First-principles data

DFT (PBEsol) predicts that wurtzite GaN (P63mc) (+1% biaxial strain in the (0001) plane, other dimensions held) has an energy relative to the unstrained cell of 3.144 meV/atom and a mean in-plane stress, positive in tension of 4.526 GPa.

DFT (PBEsol) predicts that InGa2As2Sb (No. 119) (+2.4% [110]/[001] shear strain) has an energy relative to the unstrained cell of 1.901 meV/atom and a shear stress of 0.964 GPa.

DFT (PBEsol) predicts that ordered Si0.5Ge0.5 (No. 119) (+3% [110] uniaxial strain, lateral dimensions fixed) has an energy relative to the unstrained cell of 7.678 meV/atom and a uniaxial stress, positive in tension of 3.957 GPa.

MACE-MPA-0 (machine-learned potential) predicts that Mg4Ag3Au (No. 229) (-2.25% (001) biaxial strain) has an energy relative to the unstrained cell of 2.652 meV/atom and a mean in-plane stress, positive in tension of -1.004 GPa.